Calculated properties

| compound | symmetry | theory | result |
|---|---|---|---|
| monoclinic K2TlUTe4 | P2/m, #10 | r2SCAN+rVV10 | avg. Bader vol. (K) 22.9 Å³; avg. Bader vol. (Tl) 29.0 Å³; avg. Bader vol. (U) 23.0 Å³; avg. Bader vol. (Te) 49.2 Å³ |
| Gd3Ni6Ga2 | Im-3m | r²SCAN | avg. Bader vol. (Gd) 18.9 Å³; avg. Bader vol. (Ni) 14.1 Å³; avg. Bader vol. (Ga) 16.8 Å³ |
| tetragonal NbBO4 | I-4, #82 | r²SCAN | avg. Bader vol. (Nb) 11.9 Å³; avg. Bader vol. (B) 1.1 Å³; avg. Bader vol. (O) 18.0 Å³ |
| tetragonal Sr2Ni4SnSb3 | P-4m2, #115 | r²SCAN | avg. Bader vol. (Sr) 18.3 Å³; avg. Bader vol. (Ni) 16.4 Å³; avg. Bader vol. (Sn) 23.2 Å³; avg. Bader vol. (Sb) 26.6 Å³ |
| SiP2S6 | R3 | r2SCAN+rVV10 | avg. Bader vol. (Si) 6.6 Å³; avg. Bader vol. (P) 11.4 Å³; avg. Bader vol. (S) 25.9 Å³ |
| C24H20O4PRe | I-4 | r2SCAN+rVV10 | avg. Bader vol. (Re) 12.5 Å³; avg. Bader vol. (H) 6.4 Å³; avg. Bader vol. (C) 11.7 Å³; avg. Bader vol. (P) 6.3 Å³; avg. Bader vol. (O) 19.4 Å³ |
| C8H12F6N4O6S2Zn | P-1 | r2SCAN+rVV10 | avg. Bader vol. (F) 15.0 Å³ |
| Ti5Nb2O14 | Cmmm | r2SCAN+U | avg. Bader vol. (Ti) 7.3 Å³; avg. Bader vol. (Nb) 9.0 Å³; avg. Bader vol. (O) 12.6 Å³ |
| orthorhombic Mo2Ir2PtB5 | Imm2, #44 | r²SCAN | avg. Bader vol. (Mo) 11.7 Å³; avg. Bader vol. (Ir) 16.3 Å³; avg. Bader vol. (Pt) 17.1 Å³; avg. Bader vol. (B) 6.8 Å³ |
| Hf5Ti | P-62m | r²SCAN | avg. Bader vol. (Hf) 22.8 Å³; avg. Bader vol. (Ti) 15.0 Å³ |
| orthorhombic La2CoGe3 | Fmmm, #69 | r²SCAN | avg. Bader vol. (La) 22.9 Å³; avg. Bader vol. (Co) 18.2 Å³; avg. Bader vol. (Ge) 23.8 Å³ |
| monoclinic Ag8Sn3 | C2/m, #12 | r²SCAN | avg. Bader vol. (Ag) 18.4 Å³; avg. Bader vol. (Sn) 21.1 Å³ |
| cubic LaAl7 | Fm-3m, #225 | r²SCAN | avg. Bader vol. (La) 21.8 Å³; avg. Bader vol. (Al) 18.9 Å³ |
| tetragonal RhPd4Al5 | P4/mmm, #123 | r²SCAN | avg. Bader vol. (Rh) 22.4 Å³; avg. Bader vol. (Pd) 21.6 Å³; avg. Bader vol. (Al) 6.3 Å³ |
| rhombohedral Co2PtSn4 | R-3m, #166 | r²SCAN | avg. Bader vol. (Co) 14.2 Å³; avg. Bader vol. (Pt) 22.9 Å³; avg. Bader vol. (Sn) 20.2 Å³ |
| Ti2TaBi | P4/mmm | r²SCAN | avg. Bader vol. (Ti) 12.6 Å³; avg. Bader vol. (Ta) 22.9 Å³; avg. Bader vol. (Bi) 27.2 Å³ |
| rhombohedral Bi2SnSe4 | R-3m, #166 | r2SCAN+rVV10 | avg. Bader vol. (Bi) 24.5 Å³; avg. Bader vol. (Sn) 23.1 Å³; avg. Bader vol. (Se) 31.7 Å³ |
| triclinic C10H9AuBrNS | P-1, #2 | r2SCAN+rVV10 | avg. Bader vol. (N) 10.4 Å³; avg. Bader vol. (H) 6.3 Å³; avg. Bader vol. (Au) 33.1 Å³; avg. Bader vol. (C) 10.4 Å³; avg. Bader vol. (S) 24.0 Å³; avg. Bader vol. (Br) 38.4 Å³ |
| trigonal La4Ag3Au2 | P-3m1, #164 | r²SCAN | avg. Bader vol. (La) 23.6 Å³; avg. Bader vol. (Ag) 25.9 Å³; avg. Bader vol. (Au) 30.3 Å³ |
| tetragonal SrCaSi2P4 | I-4, #82 | r²SCAN | avg. Bader vol. (Sr) 19.2 Å³; avg. Bader vol. (Ca) 15.2 Å³; avg. Bader vol. (Si) 8.9 Å³; avg. Bader vol. (P) 31.6 Å³ |
| LaCrB4 | Pbam | r²SCAN | avg. Bader vol. (La) 17.6 Å³; avg. Bader vol. (Cr) 10.1 Å³; avg. Bader vol. (B) 9.6 Å³ |
| sulvanite-type Cu3NbS4 | - | r²SCAN | avg. Bader vol. (Cu) 14.2 Å³; avg. Bader vol. (Nb) 12.7 Å³; avg. Bader vol. (S) 27.4 Å³ |
| TaNbB | Cmcm | r²SCAN | avg. Bader vol. (Ta) 17.6 Å³; avg. Bader vol. (Nb) 13.5 Å³; avg. Bader vol. (B) 9.9 Å³ |
| cubic MgRh7 | Fm-3m, #225 | r²SCAN | avg. Bader vol. (Mg) 4.8 Å³; avg. Bader vol. (Rh) 15.2 Å³ |